Simulation summary

At the r2SCAN level, MgZrIrCu [F$\bar{4}$3m] shows a nearest neighbours (Mg–Cu) of 2.77 Å, a nearest neighbours (Mg–Ir) of 2.77 Å and a nearest neighbours (Zr–Ir) of 2.77 Å. At the r2SCAN level, AgScGeS$_{3}$ [Cmcm] shows a nearest neighbours (Ag–S) of 2.41 Å, a nearest neighbours (Ge–S) of 2.44 Å and a nearest neighbours (Sc–S) of 2.56 Å. At the r2SCAN+rVV10 level, Rb$_{2}$CeS$_{2}$Cl$_{2}$ [I4/mmm] shows a nearest neighbours (Ce–S) of 2.64 Å, a nearest neighbours (Ce–Cl) of 2.75 Å and a nearest neighbours (Rb–Cl) of 3.24 Å. According to r2SCAN+rVV10, TaF5 [C2/m] has a nearest neighbours (Ta–F) of 1.83 Å. At the r2SCAN level, Sc$_{2}$Pd$_{4}$Au$_{3}$ [C2/m] shows a nearest neighbours (Sc–Pd) of 2.78 Å, a nearest neighbours (Pd–Au) of 2.80 Å and a nearest neighbours (Au–Au) of 2.81 Å. At the r2SCAN+U+rVV10 level, KCuMn$_{2}$Br$_{8}$ [P$\bar{3}$] shows a nearest neighbours (Mn–Br) of 2.44 Å, a nearest neighbours (Cu–Br) of 2.52 Å and a nearest neighbours (K–Br) of 3.63 Å. At the r2SCAN level, ScNi$_{3}$ [R$\bar{3}$m] shows a nearest neighbours (Ni–Ni) of 2.36 Å and a nearest neighbours (Sc–Ni) of 2.72 Å. According to r2SCAN, Y$_{3}$NbCo$_{8}$ [R3m] has a nearest neighbours (Co–Co) of 2.44 Å, a nearest neighbours (Y–Co) of 2.84 Å and a nearest neighbours (Nb–Co) of 2.87 Å. At the r2SCAN level, Mg6MnN5 [P63/mcm] shows a nearest neighbours (Mn–N) of 1.74 Å and a nearest neighbours (Mg–N) of 2.11 Å. According to r2SCAN+rVV10, SrPtSb [P$\bar{6}$m2] has a nearest neighbours (Pt–Sb) of 2.60 Å, a nearest neighbours (Sr–Sb) of 3.43 Å and a nearest neighbours (Sr–Pt) of 3.44 Å. According to r2SCAN, BaAlSn [P6$_{3}$/mmc] has a nearest neighbours (Al–Sn) of 2.73 Å, a nearest neighbours (Ba–Al) of 3.53 Å and a nearest neighbours (Ba–Sn) of 3.63 Å. According to r2SCAN, Sr$_{2}$ZnTaO$_{6}$ [P2$_{1}$/c] has a nearest neighbours (Ta–O) of 1.97 Å, a nearest neighbours (Zn–O) of 2.04 Å and a nearest neighbours (Sr–O) of 2.56 Å. According to r2SCAN, SrPdAg2In [Imm2] has a nearest neighbours (Pd–Ag) of 2.69 Å, a nearest neighbours (Pd–In) of 2.72 Å and a nearest neighbours (Sr–Pd) of 3.29 Å. At the r2SCAN level, Mo$_{2}$Ni$_{5}$Ir$_{2}$ [P$\bar{1}$] shows a nearest neighbours (Mo–Ni) of 2.50 Å, a nearest neighbours (Ni–Ir) of 2.52 Å and a nearest neighbours (Ni–Ni) of 2.54 Å. At the r2SCAN level, Sr$_{2}$ScPd$_{3}$Sn$_{4}$ [P$\bar{4}$m2] shows a nearest neighbours (Pd–Sn) of 2.70 Å, a nearest neighbours (Sc–Sn) of 2.86 Å and a nearest neighbours (Sr–Sn) of 3.46 Å. At the r2SCAN level, NaCrHfS$_{4}$ [P2/m] shows a nearest neighbours (Cr–S) of 2.45 Å, a nearest neighbours (Hf–S) of 2.53 Å and a nearest neighbours (Na–S) of 2.87 Å. According to r2SCAN, BaMoTeO$_{5}$F$_{2}$ [P2$_{1}$/c] has a nearest neighbours (Mo–O) of 1.73 Å, a nearest neighbours (Te–O) of 1.91 Å, a nearest neighbours (Mo–F) of 2.11 Å and a nearest neighbours (Ba–F) of 2.63 Å. At the r2SCAN+U+rVV10 level, InCrF$_{6}$ [C2/m] shows a nearest neighbours (Cr–F) of 1.90 Å and a nearest neighbours (In–F) of 2.06 Å. According to r2SCAN+rVV10, C$_{10}$H$_{22}$N$_{2}$O [C2/c] has a nearest neighbours (H–O) of 0.99 Å, a nearest neighbours (H–N) of 1.02 Å and a nearest neighbours (C–H) of 1.09 Å. According to r2SCAN, Sc$_{6}$Cu$_{2}$Zn [Immm] has a nearest neighbours (Cu–Cu) of 2.36 Å, a nearest neighbours (Sc–Cu) of 2.61 Å and a nearest neighbours (Sc–Zn) of 2.82 Å. According to r2SCAN, Zr5Al3P [P63/mcm] has a nearest neighbours (Zr–P) of 2.57 Å, a nearest neighbours (Zr–Al) of 2.91 Å and a nearest neighbours (Zr–Zr) of 2.96 Å. According to r2SCAN+rVV10, KLi2AcCl6 [R3] has a nearest neighbours (Li–Cl) of 2.48 Å, a nearest neighbours (Ac–Cl) of 2.90 Å and a nearest neighbours (K–Cl) of 3.01 Å. At the r2SCAN level, Y$_{8}$CuZn$_{2}$ [C2/m] shows a nearest neighbours (Y–Zn) of 2.84 Å and a nearest neighbours (Y–Cu) of 2.98 Å. According to r2SCAN, Co$_{5}$RhPt$_{2}$ [I4mm] has a nearest neighbours (Co–Co) of 2.40 Å, a nearest neighbours (Co–Rh) of 2.56 Å and a nearest neighbours (Co–Pt) of 2.59 Å.